## cubic Ge6Ir7Mn4 in Im-3m, rhenium on the manganese site (ReMn), 1 out of 8
DFT (PBEsol) results
remark: not the ground state
density of states within about 0.4 eV of the Fermi energy: 0.605 states/eV per atom
near-EF spin polarization: 5.55 %
total magnetization of the cell: 27.65 Bohr magnetons
largest local spin magnetic moment μ_spin: 3.821 Bohr magnetons

## CsCl-type AlIr, molybdenum on the iridium site (MoIr), 25% Mo-doped
r2SCAN meta-GGA results
density of states within about 0.4 eV of the Fermi energy: 0.599 states/eV per atom

## Nb6SnSe8 in P-3, Cl substituting for Se (6-fold site), 1 in 16
BEEF-vdW results
remark: doubtful: the average over energy may be far from the value at the Fermi level itself, and can even change the other way
density of states within about 0.4 eV of the Fermi energy: 0.343 states/eV per atom

## trigonal CSi6Sn in P3m1, neutral silicon vacancy defect (VSi) (site 2 of 6), periodic cell with 32 atoms
DFT (PBEsol) results
density of states within about 0.4 eV of the Fermi energy: 0.216 states/eV per atom

## orthorhombic IrSiTa in Pnma, neutral silicon vacancy defect (VSi), periodic cell with 24 atoms
r2SCAN meta-GGA results
density of states within about 0.4 eV of the Fermi energy: 0.462 states/eV per atom

## ZrTi5C6 in P4/mmm, B substituting for C (site 3 of 4), 1 in 24
MGGAC results
density of states within about 0.4 eV of the Fermi energy: 0.143 states/eV per atom

## tetragonal Mo5TaW2 in I4/mmm, vanadium on the tungsten site, 1 out of 8
DFT (PBEsol) results
density of states within about 0.4 eV of the Fermi energy: 0.484 states/eV per atom

## monoclinic S3Se5TaW3 in Cm, neutral native tantalum interstitial (Ta_i), periodic cell with 24 atoms
HISS results
remark: doubtful: the cells may differ in a second way, such as a distortion that only some of them made, so their differences needn't come from the stated change
density of states within about 0.4 eV of the Fermi energy: 0.172 states/eV per atom

## tetragonal ordered Mg3In0.75Ga0.25 in P4/mmm, neutral indium-on-magnesium antisite defect (InMg) (site 3 of 5), periodic cell with 32 atoms
HSE06 hybrid DFT results
density of states within about 0.4 eV of the Fermi energy: 0.339 states/eV per atom

## trigonal N3Sc2Y in P-3m1, hafnium on the scandium site (HfSc), 1 out of 8
TPSS results
density of states within about 0.4 eV of the Fermi energy: 0.089 states/eV per atom

## CaMg3Zn8 in Cm, neutral Zn vacancy (site 3 of 4), 36-atom cell
DFT-LDA results
density of states within about 0.4 eV of the Fermi energy: 0.312 states/eV per atom

## orthorhombic Ni3RuSi8 in Fmmm
r2SCAN meta-GGA results
density of states within about 0.4 eV of the Fermi energy: 0.204 states/eV per atom